Simulation summary

Q: What does RPBE give for Ir/Pt/Ag(111) at −2% strain, 50 °C, 100 Pa?
A: The activation energy of the reaction between O and H atoms is 1.39 eV and the activation energy for OH + H is 0.79 eV.